Simulation summary

tetragonal Al3Cu intermetallic in I4/mmm, #139
functional: PET-OMat-S (machine-learned potential)
enthalpy of formation: -0.03 eV/atom

Sc3Ta2N3O4 in I-4m2
functional: PBEsol
enthalpy of formation: -2.06 eV/atom

rhombohedral InBSbAs in R3m, #160
functional: r²SCAN
enthalpy of formation: 0.11 eV/atom

monoclinic Au2SbAsO8 in C2, #5
functional: MACE-MPA-0 (machine-learned potential)
enthalpy of formation: -0.85 eV/atom

orthorhombic FeAg2As2O7 in Imma, #74
functional: PBE+U
enthalpy of formation: -1.33 eV/atom

orthorhombic ordered CoGe0.5Si0.5 in Pmn2_1, #31
functional: r²SCAN
remark: doubtful: it includes the strain energy of another functional's geometry
enthalpy of formation: -0.25 eV/atom

hexagonal Mo2NbCN2 in P-6m2, #187
functional: PET-OMat-S (machine-learned potential)
enthalpy of formation: -0.64 eV/atom

rhombohedral Hg2NF in R3m, #160
functional: PET-MAD-S 1.6 (machine-learned potential)
enthalpy of formation: 0.11 eV/atom

tetragonal lead strontium titanium oxide (PbSrTi2O6) in I-42m, #121
functional: PBE
enthalpy of formation: -2.71 eV/atom

monoclinic lanthanum gallium aluminum sulfide (La2GaAlS6) in C2/m, #12
functional: PBE
enthalpy of formation: -1.44 eV/atom

trigonal aluminum niobium carbide (Al4NbC4) in P-3m1, #164
functional: SevenNet-0 (machine-learned potential)
enthalpy of formation: -0.22 eV/atom

LiNbO3 in R-3c
functional: PBEsol
enthalpy of formation: -2.30 eV/atom
expt.: LiNbO3 (hexagonal, R3c): formation enthalpy -1365.2 kJ/mol, or -2.8299 eV/atom (298 K)

trigonal NbTiS3Se in P3m1, #156
functional: SevenNet-0 (machine-learned potential)
remark: doubtful: it includes the strain energy of another functional's geometry
enthalpy of formation: -1.06 eV/atom

trigonal CdSn2SeTe2 in P3m1, #156
functional: PBE
enthalpy of formation: -0.36 eV/atom

Fe2Co4InPb in R-3m
functional: PBE
enthalpy of formation: 0.19 eV/atom

tetragonal thallium indium iodide (TlInI2) in P4/mmm, #123
functional: MACE-MPA-0 (machine-learned potential)
enthalpy of formation: -0.67 eV/atom

hexagonal Ru9Rh intermetallic in P-6m2, #187
functional: PET-OMat-S (machine-learned potential)
enthalpy of formation: 0.00 eV/atom

rhombohedral Bi2SSeTe in R3m, #160
functional: PBE+D3(BJ)
enthalpy of formation: -0.33 eV/atom

Pb2HfNbO6 in P4/mmm
functional: r²SCAN
remark: doubtful: it includes the strain energy of another functional's geometry
enthalpy of formation: -2.46 eV/atom

Ta2SiS in Amm2
functional: PBEsol
enthalpy of formation: -0.23 eV/atom

tetragonal titanium niobium nitride (TiNbN2) in I4_1/amd, #141
functional: LDA
remark: doubtful: it includes the strain energy of another functional's geometry
enthalpy of formation: -1.81 eV/atom

orthorhombic Hg3SeTe2 in Imm2, #44
functional: PBEsol
enthalpy of formation: -0.16 eV/atom

rhombohedral HfVCN in R3m, #160
functional: rSCAN
remark: doubtful: it includes the strain energy of another functional's geometry
enthalpy of formation: -1.21 eV/atom

monoclinic lanthanum neodymium chromium oxide (La3NdCr4O12) in Pm, #6
functional: PBE+U
enthalpy of formation: -3.18 eV/atom